{"compound": "MgNiAsH", "space_group": "P-6m2", "method": "r2SCAN", "formation energy [eV/atom]": -0.29}
{"compound": "NaCaHg", "space_group": "Pnma, No. 62", "method": "PBEsol", "formation energy [eV/atom]": -0.33}
{"compound": "CaCuO2", "space_group": "P4/mmm, No. 123", "method": "r2SCAN", "formation energy [eV/atom]": -2.01}
{"compound": "NaCdF3", "space_group": "R-3", "method": "r2SCAN", "formation energy [eV/atom]": -2.65}
{"compound": "BaIr2Si2", "space_group": "I4/mmm, No. 139", "method": "r2SCAN", "formation energy [eV/atom]": -0.90}
{"compound": "LiZnInS2", "space_group": "R3m, No. 160", "method": "r2SCAN", "formation energy [eV/atom]": -0.94}
{"compound": "Ac2Th2O6Te", "space_group": "Cmcm", "method": "r2SCAN", "formation energy [eV/atom]": -3.69}
{"compound": "Ca2BiO2Br3", "space_group": "Cmcm, No. 63", "method": "PBE+D3", "formation energy [eV/atom]": -1.99}
{"compound": "NiZn", "space_group": "Cmmm", "method": "r2SCAN", "formation energy [eV/atom]": -0.21}
{"compound": "K5ReO6", "space_group": "C2/m, No. 12", "method": "r2SCAN", "formation energy [eV/atom]": -1.84}
{"compound": "LaGaSb2", "space_group": "I-42d", "method": "r2SCAN", "formation energy [eV/atom]": -0.82}
{"compound": "Sc3HgO", "space_group": "Pm-3m, No. 221", "method": "r2SCAN", "formation energy [eV/atom]": -1.63}